Zr3Ni3Ge2Si (P-62m, No. 189) | MACE-MPA-0 (machine-learned potential) (remark: without LO-TO splitting) | highest zone-center phonon frequency 309 cm-1
FeNi3S4 (P-43m, No. 215) | GGA-PBEsol (remark: without LO-TO splitting) | highest zone-center phonon frequency 405 cm-1
PdNi3Au3In5 (P3m1, No. 156) | PET-OMat-S (machine-learned potential) (remark: without LO-TO splitting) | highest zone-center phonon frequency 233 cm-1
Sb3Al5PAs7 (Pm, No. 6) | MACE-MPA-0 (machine-learned potential) (remark: without LO-TO splitting) | highest zone-center phonon frequency 369 cm-1
CsCuZnSe2 (Cmme) | MACE-MPA-0 (machine-learned potential) (remark: without LO-TO splitting) | highest zone-center phonon frequency 287 cm-1
C6H9GaF3NO (P2_1/c, No. 14) | SevenNet-l3i5+D3(BJ) (machine-learned potential) (remark: without LO-TO splitting) | highest zone-center phonon frequency 3573 cm-1
Hf2FeIr2NiAl2 (P-4m2) | PET-OMat-S (machine-learned potential) (remark: without LO-TO splitting) | highest zone-center phonon frequency 319 cm-1
Zr6SiSb2 (P-62m, No. 189) | GGA-PBEsol (remark: without LO-TO splitting) | highest zone-center phonon frequency 422 cm-1
LuCu2Ni2In (P-4m2, No. 115) | PET-OMat-S (machine-learned potential) (remark: without LO-TO splitting) | highest zone-center phonon frequency 292 cm-1
ZnSnCl6 (P312, No. 149) | r²SCAN (remark: without LO-TO splitting) | highest zone-center phonon frequency 309 cm-1
Nb7Mn (I4/mmm, No. 139) | HSE (remark: without LO-TO splitting) | highest zone-center phonon frequency 251 cm-1
Ti3GeSi5 (I4mm) | SevenNet-l3i5 (machine-learned potential) (remark: without LO-TO splitting) | highest zone-center phonon frequency 353 cm-1
CoAu6 (R-3m, No. 166) | EAM (force field) (remark: without LO-TO splitting) | highest zone-center phonon frequency 215 cm-1
Os4IrCoSi2 (P-4m2, No. 115) | GGA-PBEsol (remark: without LO-TO splitting) | highest zone-center phonon frequency 280 cm-1
Ba3Sr3Pb2SbGe3 (C2, No. 5) | GGA-PBEsol (remark: without LO-TO splitting) | highest zone-center phonon frequency 149 cm-1
TaCu2 (Immm, No. 71) | PET-OMat-S (machine-learned potential) (remark: doubtful: it relaxed to a cell whose proportions differ from the given one's by over 8%; without LO-TO splitting) | highest zone-center phonon frequency 207 cm-1